Compound, Symmetry, System, Method, Solution energy of Co relative to its pure element [eV], Co dissolution enthalpy under solute-saturated conditions [eV], Lattice volume change per dissolved cobalt atom [Å3]
HfTi5N5, C2/m, single cobalt impurity atom, r2SCAN, 2.12, 2.50, -1.6
ScHf6N8, Fm-3m, single cobalt impurity atom, r2SCAN, 1.18, 1.22, -5.5
TiNb2, C2/m, dilute Co solute, r2SCAN, -0.29, 0.52, -8.1
YZrRu2, P4/mmm, single cobalt impurity atom, r2SCAN, 0.31, 0.39, -0.6
A15 Nb3Si, -, single cobalt impurity atom, r2SCAN, -0.34, -0.06, -0.9
HfTiC2, R-3m, dilute Co solute, PBEsol, 1.70, 1.74, 8.2
Hf4TaN4, I4/m, single cobalt impurity atom, r2SCAN, 1.85, 2.39, -2.5
Ti4CN3, Pm-3m, single cobalt impurity atom, r2SCAN, 1.71, 1.71, -0.4
Hf3C2N, P-3m1, single cobalt impurity atom, r2SCAN, 2.24, 2.24, -1.6
ScHf5N4, C2/m, dilute Co solute, r2SCAN, 1.98, 2.80, 12.2
Ta5Au, Cmmm, single cobalt impurity atom, r2SCAN, -0.35, 0.15, -4.9
Nb5Si3, I4/mcm, single cobalt impurity atom, r2SCAN, -0.15, 0.12, -1.1
Ta3GaC, Cmcm, single cobalt impurity atom, r2SCAN, 0.62, 1.31, -2.1
Ti2GeSi3, C222_1, single cobalt impurity atom, r2SCAN, 0.69, 1.80, -6.1
W3Mo, Fm-3m, dilute Co solute, r2SCAN, 0.93, 0.93, -3.8